Crystal, Space group, System, Method, Computed direct band gap [eV]
B3As2Sb, P-4m2, -, HSE06, 1.275
K3InI4, I4/mmm, -, mTASK, 3.778
AgIrS2, R-3m, -, MS-B86bl, 1.277
HfPt4S10, C2/m, -, HSE06, 1.840
RbIrS2, R-3m, at the lattice parameters of KIrS2, r2SCAN+D3(BJ)-ATM, 1.730
TlO, I4/mmm, at the lattice parameters of InO, HSE06, 0.207
Cd4Se3Te, Pmm2, -, TASK, 1.707
BeCdO2, I-42d, "ε_[100] = -2%, uniaxial", DD-PBE0, 3.342